DFT results

compound; space group; system; method; remark; result
Ge₅SiN₈; #166; ε = -3.6% along [1-100], all other strain components zero; DFT (PBEsol); doubtful; directional harmonic mean hole mass ⟨1/mh*⟩⁻¹ 0.998 m0
Ca₃In₂; #127; -; DFT (PBE); -; formation energy per atom -0.40 eV/atom
ScLuIn₂O₆; #164; -; MACE-MPA-0 (machine-learned potential); -; "elastic constant C44 66.30 GPa; Hill-averaged Poisson ratio 0.337; polycrystalline longitudinal elastic wave velocity vl 5.871 km/s; aggregate shear-wave velocity VS 2.910 km/s; θD^el 406.6 K"
1T-MoTe₂; #164; pressure: 1 GPa; PW91; -; "average DOS within approximately ±0.2 eV of the Fermi level 0.391 states/eV per atom; mean magnitude of the group velocity on the Fermi surface 3.372 10⁵ m/s"
Sn₆O; #162; -; DFT (PBEsol); -; average DOS within approximately ±0.2 eV of the Fermi level 0.542 states/eV per atom
CuAu-ordered GaAlN₂; #115; biaxially strained by +2% in the (001) plane; DFT (PBE); -; volume per atom 11.4 Å^3/atom
In₄GaAl₂P₇; #160; -; SevenNet-0+D3(BJ) (machine-learned potential); -; "G_VRH 26.46 GPa; Hill Young's modulus EH 70.70 GPa; elastic constant C11 110.4 GPa; elastic constant C12 54.37 GPa; elastic constant C13 49.56 GPa; elastic constant C33 118.9 GPa"
Co4GeSi3; R3; -1% biaxial strain in the (0001) plane; DFT (PBE); -; "strain energy 2.841 meV per atom; mean in-plane stress (negative in compression) -3.869 GPa"